Calculated properties

## A15 Mo₃Si, -3% biaxial strain in the (110) plane, other dimensions held
DFT-PBE results
mean distance to the nearest neighbour: 2.468 Å
shortest distance from Mo to its first shell of neighbours: 2.378 Å
longest distance from Mo to its first shell of neighbours: 2.977 Å

## Al₃Hf in Pm3̄m, on the lattice of HfRh3
DFT-r2SCAN results
mean distance to the nearest neighbour: 2.767 Å
mean distance from the Al site to its 12 nearest neighbours: 2.767 Å

## AlGaScN₃ in I4mm, on the lattice of ScInAlN3
DFT-PBEsol results
mean distance to the nearest neighbour: 2.080 Å
mean distance from the Ga site to its 6 nearest neighbours: 2.223 Å

## TaScH₂ in Pmmm, +1.5% biaxial strain in the (001) plane, other dimensions held
DFT-PBEsol results
mean distance to the nearest neighbour: 1.938 Å
shortest distance from Ta to its first shell of neighbours: 1.915 Å
longest distance from Ta to its first shell of neighbours: 1.915 Å

## Ni₃CoSi₈ in Pm3̄m, -1.5% biaxial strain in the (111) plane, other dimensions held
DFT-PBE results
mean distance to the nearest neighbour: 2.305 Å
shortest distance from Ni to its first shell of neighbours: 2.320 Å
longest distance from Ni to its first shell of neighbours: 2.336 Å

## CdSrF₄ in P4/mmm, on the lattice of SrPbF4
DFT-PBEsol results
mean distance to the nearest neighbour: 2.496 Å
mean distance from the Cd site to its 8 nearest neighbours: 2.482 Å

## Hf₆O in P3̄1c, +2% biaxial strain in the (0001) plane, other dimensions held
DFT-r2SCAN results
mean distance to the nearest neighbour: 2.286 Å
shortest distance from O to its first shell of neighbours: 2.286 Å
longest distance from O to its first shell of neighbours: 2.286 Å

## VGeSi in F222, +2.4% biaxial strain in the (010) plane, other dimensions held
DFT-PBE results
mean distance to the nearest neighbour: 2.581 Å
shortest distance from Ge to its first shell of neighbours: 2.574 Å
longest distance from Ge to its first shell of neighbours: 2.794 Å

## Ga2NP in P-6m2, on the lattice of Al2NP
rev-vdW-DF2 results
mean distance to the nearest neighbour: 2.113 Å
mean distance from the Ga site to its 3 nearest neighbours: 2.113 Å

## NiO, nanosheet
DFT-PBE results
mean distance to the nearest neighbour: 1.915 Å
height between the outermost atoms: 0.000 Å
lattice constant a: 2.708 Å
mean distance from the Ni site to its 4 nearest neighbours: 1.915 Å

## Fe₂CuSr₃O₆ in P4/mmm, +2.25% uniaxial strain along [100], other dimensions held
DFT-PBE results
mean distance to the nearest neighbour: 2.142 Å
shortest distance from Cu to its first shell of neighbours: 1.972 Å
longest distance from Cu to its first shell of neighbours: 2.016 Å

## SnCd₂MgS₄ in P3m1, on the lattice of MgCd2ZnS4
DFT-r2SCAN results
mean distance to the nearest neighbour: 2.432 Å
mean distance from the Sn site to its 4 nearest neighbours: 2.687 Å

## B2 NiAl in Pm-3m, on the lattice of IrAl
DFT-PBEsol results
mean distance to the nearest neighbour: 2.590 Å
mean distance from the Ni site to its 8 nearest neighbours: 2.590 Å

## ZnHgAsBr in R3m, on the lattice of CdZnAsBr
DFT-PBEsol results
mean distance to the nearest neighbour: 2.495 Å
mean distance from the Hg site to its 3 nearest neighbours: 2.537 Å

## NbScBa₂O₆ in P4/mmm, +1% uniaxial strain along [110], other dimensions held
DFT-r2SCAN results
mean distance to the nearest neighbour: 2.179 Å
shortest distance from Nb to its first shell of neighbours: 1.938 Å
longest distance from Nb to its first shell of neighbours: 2.068 Å

## SnCu₂Ag in Amm2, +2% biaxial strain in the (100) plane, other dimensions held
DFT-PBEsol results
mean distance to the nearest neighbour: 2.697 Å
shortest distance from Ag to its first shell of neighbours: 2.718 Å
longest distance from Ag to its first shell of neighbours: 3.113 Å

## cubic ZrPbO₃
DFT-PBE results
mean distance to the nearest neighbour: 2.268 Å
lattice constant a: 4.189 Å
mean distance from the Zr site to its 6 nearest neighbours: 2.094 Å
observed: a = 4.16 Å (cubic perovskite, paraelectric, 523 K)

## Co₂NiAs₂Cl₂ in Cm, +2.25% shear strain between [010] and [001]
DFT-PBEsol results
mean distance to the nearest neighbour: 2.208 Å
shortest distance from As to its first shell of neighbours: 2.166 Å
longest distance from As to its first shell of neighbours: 2.458 Å

## antifluorite K2Se in Fm-3m, on the lattice of K2S
DFT-PBE results
mean distance to the nearest neighbour: 3.220 Å
mean distance from the Se site to its 8 nearest neighbours: 3.220 Å

## Al₆Pt₃Co in P3m1, +2.4% biaxial strain in the (0001) plane, other dimensions held
DFT-PBEsol results
mean distance to the nearest neighbour: 2.505 Å
shortest distance from Co to its first shell of neighbours: 2.418 Å
longest distance from Co to its first shell of neighbours: 2.895 Å

## Al₂Ni in I4/mmm, +1% biaxial strain in the (001) plane, other dimensions held
DFT-PBEsol results
mean distance to the nearest neighbour: 2.539 Å
shortest distance from Al to its first shell of neighbours: 2.521 Å
longest distance from Al to its first shell of neighbours: 2.731 Å

## SnZnCs₆S₆ in Cm, +2.4% biaxial strain in the (100) plane, other dimensions held
DFT-PBEsol results
mean distance to the nearest neighbour: 2.797 Å
shortest distance from Sn to its first shell of neighbours: 2.396 Å
longest distance from Sn to its first shell of neighbours: 2.428 Å

## ordered Sc₀.₅In₀.₅N in P3m1, +1.5% biaxial strain in the (0001) plane, other dimensions held
DFT-PBEsol results
mean distance to the nearest neighbour: 2.130 Å
shortest distance from N to its first shell of neighbours: 2.107 Å
longest distance from N to its first shell of neighbours: 2.196 Å

## NaCsTe in P4/nmm, on the lattice of CsNaSe
DFT-PBE results
mean distance to the nearest neighbour: 3.242 Å
mean distance from the Te site to its 4 nearest neighbours: 3.034 Å